Crystal, Symmetry, Case, Theory, Hole mass (harmonic mean over directions) [m_e]
Pb3Sn2Se2Te3, I4mm, "+3% uniaxial strain along [110], other dimensions held", r2SCAN, 0.165
cubic MgZnGa4O8, #216, -, PBEsol, 2.357
monoclinic In2GaAlSb4, #8, -, r²SCAN+D3(BJ), 0.071
orthorhombic GaVO4, #65, -, LDA, 1.780